LAK predicts that NaHg in R3̄m (at 4 gigapascals) (remark: doubtful: it includes the strain energy of another functional's geometry) has an enthalpy relative to the Pmma structure of 84.46 meV/atom.